| formula | system | method | remark | In 3d core-level shift (CLS) from the mean In binding energy in the pristine film [eV] |
|---|---|---|---|---|
| non-crystalline InGaZnO4 | In atom (with a share of the trapped electrons; neighbours O at 2.09 and 2.35 Å; nearest metal Zn at 2.77 Å; 1.39 Å from the defect) at an O vacancy (charge 0; the missing O was bonded to 2 In and 2 Zn; nearest metals In at 1.4 Å, Zn at 1.8 Å, In at 2.4 Å, Zn at 2.8 Å and In at 3.8 Å) | r2SCAN ΔSCF | not checked against measurements; a learned potential made the glass | -0.19 |